HSE gives the (100) surface of GeSc2Te4 [I-4m2] (5.9 Å film) a calculated energy band gap of 1.42 eV. HISS+SOC gives the (100) surface of KInTe2 [I4/mcm] (4.3 Å film) a calculated energy band gap of 3.00 eV. B3PW91 predicts that BaAsP2 [P-1, #2] has a calculated energy band gap of 1.57 eV. HSE gives the (100) face of BaZnIn3 [I4mm, #107] (4.7 Å thick film) a calculated energy band gap of 0.00 eV. r2SCAN+rVV10 gives AgAl [Pm-3m, #221] a calculated energy band gap of 0.00 eV. r²SCAN gives CsGaO2 [C2/m, #12] a calculated energy band gap of 2.89 eV. HSE predicts that the (110) face of Hf5CN4 [C2/m, #12] (9.1 Å thick film) has a calculated energy band gap of 0.00 eV. r2SCAN+D4 gives CaAl4 [I4/mmm, #139] a calculated energy band gap of 0.00 eV. r2SCAN+D4 predicts that the (110) face of InGaNAs [Pmc21, #26] (9.9 Å thick film) has a calculated energy band gap of 0.91 eV. HSEsol gives the (001) surface of Sc6Ru5Sn [Immm] (13.5 Å film) a calculated energy band gap of 0.00 eV. GW (G0W0@r2SCAN) gives a (11-20)-cut slab of Sr2AsI (~9 Å thick, indexed on the ordered crystal's axes, outermost As replaced by Sb) a calculated energy band gap of 2.45 eV. MGGAC gives the (100) face of CaFe2SiP [I4mm, #107] (7.7 Å thick film) a calculated energy band gap of 0.00 eV. r2SCAN+rVV10 predicts that VAl12 [Im-3, #204] has a calculated energy band gap of 0.00 eV. r²SCAN gives the (110) face of TaRh2Ga [P4/mmm, #123] (6.1 Å thick film) a calculated energy band gap of 0.00 eV. HSE predicts that the (100) face of K2Sn3Te5 [C2/m, #12] (13.6 Å thick film) has a calculated energy band gap of 0.65 eV. HSE predicts that the (100) face of V2O3 [C2/m, #12] (14.9 Å thick film) has a calculated energy band gap of 0.00 eV. Measurements on bulk V2O3 (monoclinic, C2/c) find an optical gap of 0.66 eV (low-temperature insulating phase). HSE gives the (010) face of ordered Mg0.2Cd0.8Se0.2Te0.8 [Cm, #8] (4.5 Å thick film) a calculated energy band gap of 2.90 eV. r²SCAN gives the (110) face of Ir8Cu [I4/mmm, #139] (17.2 Å thick film) a calculated energy band gap of 0.00 eV. LDA gives a sheet of ScBi4SbTe9 [Cm] (2 layers) a calculated energy band gap of 0.68 eV. HSE predicts that Sc4GaC2Bi [P-6m2, #187] has a calculated energy band gap of 0.00 eV. GGA-PBEsol predicts that CoNiPt2 [P4/mmm] has a calculated energy band gap of 0.00 eV. HSE12 predicts that the (11-20) face of SrZrPI [R3m, #160] (4.0 Å thick film) has a calculated energy band gap of 0.43 eV. r²SCAN gives Sr4Li4Cu3AgO8 [Pm, #6] a calculated energy band gap of 1.96 eV. evGW0@r2SCAN predicts that ordered Cs0.5Rb1.5CaH4 [Amm2, #38] has a calculated energy band gap of 6.13 eV. HSE gives a (11-20)-cut slab of Ga4BP4Sb (thickness ≈ 8 Å, indices referred to the ordered cell) a calculated energy band gap of 0.94 eV. HSE gives Zr4Mn [I4/m, #87] a calculated energy band gap of 0.00 eV. GGA-PBEsol gives the (010) face of Ir2Si [Pnma, #62] (6.0 Å thick film) a calculated energy band gap of 0.00 eV. HSE gives CaIn2PbBr6 [R3, #146] a calculated energy band gap of 3.86 eV. r2SCAN+SOC predicts that the (010) face of ScSeS [P-1, #2] (9.6 Å thick film) has a calculated energy band gap of 1.78 eV. HSE gives the (110) surface of CoPtNi2 [P4mm] (3.7 Å film) a calculated energy band gap of 0.00 eV. HSE predicts that the (100) surface of Ca2Zn3 [Immm] (8.8 Å film) has a calculated energy band gap of 0.00 eV. rev-vdW-DF2 predicts that Zr8Au [I4/mmm, #139] has a calculated energy band gap of 0.00 eV.